Simulation summary

r2SCAN+rVV10 gives Y4Te3Se2S2 (C2/m) a calculated rate of change of the minimum vertical gap with the natural logarithm of volume of 1.65 eV and an incompressibility K of 52.9 GPa.
r2SCAN gives V6CrSi (Pm-3) an absorption cross section per unit volume of a small sphere in water from 400 to 700 nm of 11 μm²/μm³ and an absorption cross section per unit volume of a small sphere in water from 700 to 1350 nm of 2.9 μm²/μm³.
r2SCAN+U+rVV10 predicts that Rb2AgCuCl6 (I4/mmm) has a minimum copper–chlorine bond distance d_min of 2.29 Å, a minimum silver–chlorine bond distance d_min of 2.42 Å and a minimum rubidium–chlorine bond distance d_min of 3.48 Å.
r2SCAN gives Ce8TiS17 (C2/m) an avg. Bader charge (Ce) of 1.97 e, an avg. Bader charge (Ti) of 1.89 e and an avg. Bader charge (S) of -1.04 e.
r2SCAN+rVV10 gives Zr2Sb2S7 (Imm2) a mean Zr Bader volume of 12.8 Å3, a mean Sb Bader volume of 26.9 Å3 and a mean S Bader volume of 26.4 Å3.
r2SCAN gives Zr2CrZn16 (R3m) a ρ × λ (worst axis) of 24.6 ×10⁻¹⁶ Ω m² and a spin polarisation of the current of -4 %.
r2SCAN predicts that Y2Fe2B2C (C2/m) has an Y 4d projected DOS at the Fermi level (states/eV per Y atom) of 0.33, a Fe 3d projected DOS at the Fermi level (states/eV per Fe atom) of 0.54, a B 2p projected DOS at the Fermi level (states/eV per B atom) of 0.12 and a C 2p projected DOS at the Fermi level (states/eV per C atom) of 0.12.
r2SCAN+rVV10 predicts that recoil-free γ-ray resonance absorption by neptunium-237 in Rb3Np2PuTe6 (P-31m) has a Np IS vs. NpAl2 of 24 mm/s.